r²SCAN+rVV10 run on H-Si(100) surface (2×1, 1 H on each dimer atom), etch step (*Si)2(*SiH)SiF + HF(g) → (*Si)2SiF2 + *SiH2 (HF breaking the Si-Si dimer bond; biaxially strained by +2%), A_cell = 1.23 nm² (remark: not checked against measurements) finished: binding energy of the reactant to the surface (negative if bound) = -0.40 eV, reaction energy from separated reactants to product = -1.65 eV
DD-PBE0 on HSE06 geometries run on alpha-quartz SiO2, Cu substituting for Si (Cu_Si), charge state 0, total spin 3/2, approximate point group C2 finished: N↑ − N↓ summed over all Cu atoms = 1.21 electrons, N↑ − N↓ summed over all O atoms = 1.77 electrons, N↑ − N↓ summed over all Si atoms = 0.02 electrons
DFT (PBEsol) run on strontium ruthenium phosphide SrRu2P2 (I4/mmm), crystal structure from r2SCAN finished: ρλ along the a axis at constant λ = 19.5 ×10⁻¹⁶ Ω m², resistivity–mean free path product for transport along c, constant-λ approximation = 22.7 ×10⁻¹⁶ Ω m², resistivity scaling figure of merit ρλ (constant-λ approximation, from orientation-averaged σ) = 20.4 ×10⁻¹⁶ Ω m²
HSE06 + a hydrogenic model with r²SCAN's band mass run on tantalum nitride Ta3N5 (Cmcm), B in an interstitial position (B_i) (remark: a lower state may be missing; this method missed its lab check) finished: (3+/2+) defect level above the top of the valence band = 2.24 eV, (3+/2+) defect level below the bottom of the conduction band = 0.03 eV, (2+/1+) defect level above the top of the valence band = 2.26 eV, (2+/1+) defect level below the bottom of the conduction band = 0.01 eV, (1+/0) defect level above the top of the valence band = 2.27 eV, (1+/0) defect level below the bottom of the conduction band = 0.00 eV
PBEsol + Landauer transport run on interstitial C at the Σ27 35.4° asymmetric GB (1 -4 1)/(-11 -4 5) in fcc Rh, MLFF-screened site, rank 41 out of 129 counting from the most stable, areal solute concentration 1.09 atoms/nm² (remark: the same calculation in r2SCAN missed its lab check on pure metals' clean boundaries) finished: ΔRA relative to the clean boundary = 0.024 fΩ m², AR = 0.480 fΩ m², electron reflection coefficient R (mean), (1 -4 1) side incidence = 53.0 %, electron reflection coefficient R (mean), (-11 -4 5) side incidence = 52.6 %, Landauer G/A = 1.102 ×10¹⁵ S/m²
PW6B95-D3(BJ)//ωB97X-D3(BJ) run on the gas-phase protolysis Ru(C2H5)Cp(CO)2 + N2H4 → Ru(NH2NH)Cp(CO)2 + C2H6 (remark: the same calculation in ωB97M-V missed its lab check on transition metals' reaction enthalpies) finished: ΔH of reaction at 298 K = 4.0 kJ mol⁻¹
RPBE run on stack of fcc iridium (111) topped by C40-phase VSi2 (0001), bottom layer first, 3 lower to 1 upper surface cells, strain at most 2%, close-packed rows parallel (remark: the same calculation in r2SCAN missed its lab check; an idealized interface) finished: work of adhesion between lower Ir and upper VSi2 = 4.28 J m⁻²
r²SCAN+rVV10 run on Zr(NMe2)4 adsorbed on Ge(100)-(2×1), with one Cl on each dimer atom, molecularly adsorbed at 0.78 per nm² (remark: the gap nearly closes, so it's sensitive to the cell and method; at best metastable, as a reacted form is lower in r2SCAN+rVV10) finished: surface deformation energy = 0.01 eV, adsorbate preparation energy = 0.02 eV, ΔE_int of the deformed adsorbate and slab = -0.67 eV, nonlocal dispersion component of E_ads = -0.46 eV
r²SCAN+rVV10 run on bare α-Al2O3(0001), surface Al atom (bonded to 3 O, and to Cl of the adsorbate; 0.2 Å above the adsorbate-free surface's top heavy atom; one of 2 alike) beside intact adsorbed Si2Cl6, coverage 0.73 per nm² (remark: at best metastable, as a reacted form is lower) finished: interatomic distance between bonded Al and O atoms = 1.70 Å, surface–adsorbate Al–Cl bond length = 2.50 Å
RPBE//r²SCAN+rVV10 run on Si(001)-(2×1)-H surface, one P atom located just below the surface reaction site, reaction GeH4(g) + H* → GeH3* + H2(g) (exchange with a surface group; the molecule's Ge atom gives one of its own H atoms to the leaving group, and takes the surface's) at a surface Si atom, in-plane supercell area 2.36 nm² (remark: not checked against measurements) finished: binding energy before reaction (negative if bound) = 0.18 eV, ΔE_rxn from the separated reactants to the separated products, at the most favourable site found = -0.03 eV
DFT (PBEsol) run on vacancy-compensated Ca-doped Pca2₁ ZrO2, Ca on 3.12% of cation sites and vacancies on 1.56% of O sites, (001) epitaxial film, biaxial strain of +1%, alloy modelled by one Zr31CaO63 SQS, spatially uniform switching by oxygen transit through the metal planes, via Pbcm (remark: the same calculation in r2SCAN+rVV10 missed its lab check; real films switch at far lower fields) finished: intrinsic switching field from the maximum slope of the energy path, forward = 15.1 MV/cm, intrinsic switching field from the maximum slope of the energy path, backward = 15.0 MV/cm
PW6B95-D3(BJ)//ωB97X-D3(BJ) run on gas-phase reaction Mo(MeCp)(CO)2(NO) + C6H5OH → Mo(OC6H5)(CO)2(NO) + MeCpH, second reactant: a molecular model of a phenolic hydroxyl; surface modeled: an oxidised carbon mask, or a resist; MeCpH: 1-methylcyclopentadiene (remark: not checked against measurements; the new group bends back onto the metal, which a surface may not allow) finished: ΔH of reaction at 298 K = 141.8 kJ mol⁻¹
hybrid DFT (HSE06) run on O_N in an amorphous-HfO2 stack with TiN(001) electrodes on both sides, interface 1, electrode-side interfacial plane, coordination 5 Ti, 8.6×10^13 cm^-2 (remark: one site in one model; not checked against measurements) finished: E^f at EF of the metal electrode, vs. O2 and N2 molecules = -2.35 eV
r²SCAN + SOC run on MoGe2 (Pnma), r2SCAN structure, axes b < a < c finished: ballistic conductance per unit area across the (111) plane = 0.0760 ×10¹⁵ S/m²
r²SCAN-D4//PBE0-D3(BJ) run on the gas-phase reaction ZrI4 → ZrI3 + I (remark: not checked against measurements) finished: molar reaction enthalpy at 298 K = 328.4 kJ mol⁻¹
PW6B95-D3(BJ)//ωB97X-D3(BJ) run on ligand-exchange intermediate for GaF3(g) + AlH3(g) → GaHF2(g) + AlH2F(g), singlet state, old and new bonds both present (remark: not checked against measurements) finished: enthalpy relative to the separated reactants at 298 K = -198.2 kJ mol⁻¹
HISS run on N on O's site near the interface of amorphous HfO2 on amorphous InGaZn4O7, 2.7 Å into the amorphous InGaZn4O7 from interface 1 (remark: one site in one model; a metastable level in HSE06; the same calculation in HSE06 missed its lab check) finished: E(+1/0) − EV, with EV of amorphous InGaZn4O7 = 1.81 eV
HSE06 on r²SCAN geometries run on amorphous In2O3, In atom (neighbours O at 2.05, 2.13, 2.19 and 2.20 Å; H at 1.88 Å; nearest metal In at 3.32 Å; 1.88 Å from the defect) at an O vacancy holding one H (charge +1; as H on metal; the missing O was bonded to 3 In; nearest metals In at 2.2 Å, In at 2.2 Å, In at 2.3 Å, In at 3.8 Å and In at 3.8 Å) (remark: such values missed their lab check, which had only other elements; a learned potential made the glass) finished: quadrupole coupling constant C_Q of ¹¹⁵In = -201 MHz, electric-field-gradient (EFG) asymmetry η = 0.22
DFT-LDA run on tetragonal (P42/nmc) ZrO2, clamped to the polar phase's (111) plane at -1% biaxial strain, in its own lowest orientation (remark: not checked against measurements) finished: theoretical band gap = 3.99 eV
HSE06 on r²SCAN geometries run on amorphous InGaZnO4 (cooled at 3 K/ps), Ga atom (bonded to 4 O at 1.82 to 1.89 Å), defect-free, quenched sample 7 (remark: such values missed their lab check; a learned potential made the glass) finished: C_Q (e²qQ/h) of ⁷¹Ga = 16.4 MHz
DFT (PBEsol) run on polar orthorhombic (Pca21) HfO2 with Zr on 75% of the cation sites, with the dopants filling adjacent cation planes in turn, normal to the polar phase's b axis, stress-free, Zr24Hf8O64 cell (remark: not checked against measurements) finished: ⟨ε∞⟩ = 5.43
DFT (r2SCAN) run on lutetium rhodium germanide LuRhGe (Pnma), r²SCAN geometry, b < a < c setting finished: average Fermi velocity = 4.46 ×10⁵ m/s
PBE0-D3(BJ)//ωB97X-D3(BJ) run on gas-phase protolysis Ir(C2H4)2Cp + HCOOH → Ir(C2H4)2(HCOO) + CpH (remark: the same calculation in ωB97M-V missed its lab check on transition metals' reaction enthalpies) finished: ΔH of reaction at 298 K = 106.5 kJ mol⁻¹
LAK on r²SCAN geometries run on a-InZnO (In:Zn = 1:2), In atom (neighbours O at 2.06, 2.08, 2.14, 2.22 and 2.25 Å; nearest metal Zn at 2.97 Å; 4.18 Å from the defect) at an O vacancy (charge +1; the missing O was bonded to 1 In and 2 Zn; nearest metals Zn at 1.9 Å, Zn at 1.9 Å, In at 2.1 Å, Zn at 3.3 Å and Zn at 3.4 Å) (remark: not checked against measurements; a learned potential made the glass; the isotropic part lacks core polarization; this form is never the stable one in HSE06) finished: ¹¹⁵In hyperfine tensor average (Axx + Ayy + Azz)/3 = 10.6 MHz, ¹¹⁵In A-tensor principal value (smallest by absolute value) = 10.0 MHz, ¹¹⁵In HFCC (intermediate-magnitude principal component) = 10.4 MHz, principal ¹¹⁵In hyperfine coupling constant of greatest magnitude = 11.2 MHz
vdW-DF2 run on AlF3 adsorbed on the clean Cu(111) surface, molecularly adsorbed at 1.14 per nm² finished: d_min(Al_ads-Cu_surf) = 2.81 Å
HSE06 (relaxed in HSE06) run on one added water molecule (whole or as two hydroxyls) in amorphous In-Zn oxide (In:Zn = 5:1), at a site beside a void where it rests at charge 0 as two hydroxyls, with O bonded to In at 2.23 Å, In at 2.32 Å, In at 2.50 Å, and O bonded to In at 2.14 Å, In at 2.31 Å, In at 2.41 Å, Fermi level at the conduction band minimum, against water vapour (remark: a learned potential made the glass; not checked against measurements, and a related check on crystals missed; without dispersion; one site in one model) finished: defect formation energy, q = 0 = -0.76 eV
DFT (r2SCAN) run on S substituting for Ti at the coincidence interface of C54 TiSi2(001) with Ti-terminated TiN(111), 1 solute per 1.38 nm², 7:19 surface-cell coincidence, twist 4.2°, TiN strain -3.1% and -3.6%, axes set so that a < b < c (remark: not checked against measurements; an idealized interface, with no sites tried inside the TiN; may not be fully relaxed; the host has moments that may be an artifact; the interface was relaxed in a higher electronic state; the conductor would break within itself first) finished: bulk-to-surface segregation energy (substitutional in TiSi2 to the TiN fracture face, negative when the surface is preferred) = -6.53 eV
rev-vdW-DF2 run on hydroxylated (-111) surface of monoclinic HfO2 with 2.3 terminal OH/nm² and 2.3 bridging OH/nm², band of the antisymmetric C-H stretch of CH3 bonded to O (6 modes per cell) at the reacting site after the step O-H* + Hf(OMe)4 → O-Hf(OMe)3* + MeOH, 1.3 nm² per periodic cell (remark: the product may have lower forms) finished: average bond length for the stretching mode = 1.103 Å
PBE0-D3(BJ)//ωB97X-D3(BJ) run on electron-attachment-induced fragmentation of vapor-phase CoI(CO)3 into Co(CO)3⁻ and neutral I (remark: not checked against measurements; the double hybrid and the other functionals disagree; a ground state's spin is unsure) finished: thermochemical threshold at 0 K = 0.90 eV
RPBE on rescaled r²SCAN geometries (VASP) run on Al (Fm-3m), substitutional Pt on the Al site at the (111) intrinsic stacking fault, vs. its position in the bulk host (remark: not checked against measurements) finished: site energy at 1.2 Å from the fault center (hexagonal stacking) = 0.054 eV, site energy ΔE in a cubic (ABC) stacking environment, 3.5 Å from the central plane of the planar defect = 0.089 eV, site energy ΔE in a cubic (ABC) stacking environment, 5.8 Å from the central plane of the planar defect = -0.064 eV
DFT (r2SCAN) run on a-InZnO (In:Zn = 1:1), O atom (bonded to 2 In and 2 Zn; 2.65 Å from the defect) at an O vacancy holding one H (charge -1; as H on metal; the missing O was bonded to 2 In and 1 Zn; nearest metals In at 1.6 Å, In at 1.8 Å, Zn at 2.3 Å, In at 3.2 Å and In at 3.3 Å) (remark: not checked against measurements; a learned potential made the glass; the structure isn't a minimum in HSE06; it may ionize in a larger cell; metals trap two of the electrons, and in HSE06 such forms are almost never as stable as charge +1; without the cell's charged background, about 0.2 eV higher per unit of positive charge; with the core hole its sign may differ) finished: ΔEB(O 1s, initial state) with respect to the pristine-film O average = 0.07 eV, O 1s binding energy shift without final-state effects, relative to the same atom in the absence of the defect = -0.10 eV
DD-PBE0 on HSE06 geometries run on hexagonal La2O3 (P-3m1), H in an interstitial position (H_i), charge 0, spin 1/2, about D3d symmetry, nucleus: La with 7 O at 2.35 to 2.75 Å, 4.81 Å from the atom with the most spin, mean of 6 alike (remark: this charge is never the stable one; the isotropic part lacks core polarization) finished: ¹³⁹La isotropic hyperfine coupling constant = 21.7 MHz, b(¹³⁹La) (A∥ = a_iso + 2b) = 3.42 MHz